Calculated properties

[r2SCAN meta-GGA] Sc3Co2Sn4 [C2/m]: average Bader volume of Sc = 12.6 Å³, average Bader volume of Co = 16.1 Å³, average Bader volume of Sn = 28.5 Å³
[r2SCAN+rVV10] K₃US₄ [P2/c]: largest on-site spin moment (sphere-integrated) = 1.19 μ_B
[r2SCAN+rVV10] Rb₂SrBe₂H₈ [R3̄m]: convex hull distance ΔE_hull = 31 meV per atom, E_coh = 2.74 eV atom⁻¹, density ρ = 2.74 g cm⁻³
[r2SCAN+rVV10] CsTlSnSe₂ [C2/m], 119Sn Mössbauer spectroscopy: δ(Sn) relative to CaSnO₃ or SnO₂ = 2.89 mm/s, Sn Mössbauer ΔEQ = 1.53 mm/s, principal component of the electric field gradient at the tin site = -18.4 ×10²¹ V/m², EFG asymmetry parameter η at the Sn site = 0.13
[r2SCAN meta-GGA] Ti8CuBi2 [C2/m]: Bader partial charge averaged over Ti sites = 0.52 e, Bader partial charge averaged over Cu sites = -1.28 e, Bader partial charge averaged over Bi sites = -1.43 e
[r2SCAN meta-GGA] NiRuZnSn [F-43m]: real part of the dielectric function at 633 nm = -4.0, absorptive part ε2 of the complex permittivity for 633 nm light = 14
[r2SCAN meta-GGA] Na₃RuO₄ [C2/m]: bulk modulus divided by modulus of rigidity = 1.55, longitudinal sound velocity vL = 5.80 km s⁻¹, transverse sound velocity = 3.42 km s⁻¹, average sound velocity = 3.79 km s⁻¹, Debye characteristic temperature = 497 K, minimum lattice thermal conductivity κ_min = 1.4 W/mK
[r2SCAN meta-GGA] TaNb [P2₁/m]: reflectivity at 450 nm = 49 %, reflectivity at 550 nm = 45 %, reflectivity at 633 nm = 50 %, reflectivity at 650 nm = 54 %